First-principles data

Within r2SCAN+rVV10, TlI (Fm-3m) is found to have an E − E(CsCl-type) of 7.77 meV/atom.